- HfVSe4 [P2/m]: HSE06+D3(BJ) formation energy -1.15 eV/atom
- Si₇C [I-42m]: DFT (LDA) volume 16.7 Å³/atom
- Sr2Ir2InSi [P4mm]: HSEsol+SOC calculated band gap 0.00 eV
- selenium [Cmcm]: optB88-vdW lowest optical phonon at the zone centre (negative if imaginary) 28.60 cm⁻¹
- ordered SrS₀.₂₅Se₀.₇₅ [P4/mmm]: PET-OMAD-S (machine-learned potential) bulk modulus 47 GPa
- V4Ni [C2/m], +3% biaxial strain in the (001) plane: DFT-PBEsol volume 12.7 Å³/atom
- Al₄BAs₅ [R3m]: DFT-r2SCAN density 3.875 g/cm³, mean distance to the nearest neighbour 2.342 Å, lattice constant a 3.901 Å, lattice constant c 48.13 Å, mean distance from the As site to its first shell of neighbours 2.392 Å
- W₅Al [P4/mmm]: DFT-HSE06 (remark: doubtful: it includes the strain energy of another functional's geometry) formation energy 0.12 eV/atom
- Mo2GaC MAX phase [P63/mmc]: DFT-PBEsol density of states within about 0.2 eV of the Fermi level 0.557 states/eV per atom
- CsTaTeO₆ [P312]: DFT-HSE06 calculated smallest direct gap 3.798 eV, hole mass (harmonic mean over directions) 1.926 m_e
- TaNbInC [P-6m2]: AM05 formation energy -0.49 eV/atom
- Sr₄AsI₅ [C2/m]: DFT-HSE06 (remark: without LO-TO splitting) highest zone-center phonon 157 cm-1